{"compound": "3R-moly disulfide", "system": "2D sheet, 3 ML", "method": "non-SCC DFTB+LJ (tight binding)", "conduction-band effective mass [m₀]": 0.57}
{"compound": "Cd6SeS5", "space_group": "Cm", "method": "optB88-vdW", "conduction-band effective mass [m₀]": 0.10}
{"compound": "CaMgGe", "space_group": "F-43m", "method": "WC", "conduction-band effective mass [m₀]": 0.36}
{"compound": "Pb3SnI8", "space_group": "P2/m", "method": "PBE+D3(BJ)", "conduction-band effective mass [m₀]": 0.34}
{"compound": "ScBiAlGaO6", "space_group": "R3", "method": "PBEsol", "conduction-band effective mass [m₀]": 0.71}
{"compound": "In2Al3P4As", "space_group": "Imm2", "method": "PBEsol", "remark": "doubtful", "conduction-band effective mass [m₀]": 0.33}
{"compound": "NaLi3Al4O8", "space_group": "C2", "method": "PBE", "conduction-band effective mass [m₀]": 0.46}
{"compound": "BaPCl", "space_group": "Cc", "method": "PBE", "remark": "doubtful", "conduction-band effective mass [m₀]": 0.49}
{"compound": "PbSi2Ge2C5", "space_group": "R3m", "method": "GFN1-xTB (tight binding)", "conduction-band effective mass [m₀]": 0.61}
{"compound": "WMoTe2Se2", "space_group": "Pm", "method": "LDA", "remark": "doubtful", "conduction-band effective mass [m₀]": 0.52}
{"compound": "LiVF3", "space_group": "R3c", "method": "PBEsol+U", "conduction-band effective mass [m₀]": 0.60}
{"compound": "WMoSe3Te", "space_group": "Pmc2_1", "method": "optB88-vdW", "conduction-band effective mass [m₀]": 0.92}
{"compound": "Al5GaP3As3", "space_group": "Cm", "method": "PBEsol", "remark": "doubtful", "conduction-band effective mass [m₀]": 0.32}
{"compound": "MgCd4HgSe3S3", "space_group": "Cm", "method": "r2SCAN", "conduction-band effective mass [m₀]": 0.13}
{"compound": "Cd2I3Cl", "space_group": "R-3m", "system": "2D sheet, 3 ML", "method": "PBEsol+D3", "conduction-band effective mass [m₀]": 0.52}
{"compound": "SnGeSi6O16", "space_group": "C2/m", "method": "r2SCAN", "conduction-band effective mass [m₀]": 0.42}
{"compound": "Cs2PbSnBr4Cl2", "space_group": "I4/mmm", "method": "PBEsol", "conduction-band effective mass [m₀]": 0.14}
{"compound": "SnGeSi2O8", "space_group": "C2", "method": "PBE+D3(BJ)", "conduction-band effective mass [m₀]": 0.61}
{"compound": "Sc3In2GaN6", "space_group": "C2/m", "method": "r2SCAN", "remark": "doubtful", "conduction-band effective mass [m₀]": 0.66}
{"compound": "K4Na4SiGe3As8", "space_group": "C2", "method": "PBE", "remark": "doubtful", "conduction-band effective mass [m₀]": 0.15}
{"compound": "ZnCdGeSiO6", "space_group": "Pc", "method": "mBJ", "conduction-band effective mass [m₀]": 0.35}
{"compound": "PbHgTe2", "space_group": "R3m", "system": "2D sheet, 3 ML", "method": "PW91", "remark": "doubtful: the gap is so narrow that the bands may be inverted", "conduction-band effective mass [m₀]": 0.06}
{"compound": "Sr4Sc2TaNbO12", "space_group": "I4/mmm", "method": "optB86b-vdW", "remark": "doubtful", "conduction-band effective mass [m₀]": 0.44}
{"compound": "CsTlTiF6", "space_group": "P3m1", "method": "SCAN", "remark": "doubtful", "conduction-band effective mass [m₀]": 7.67}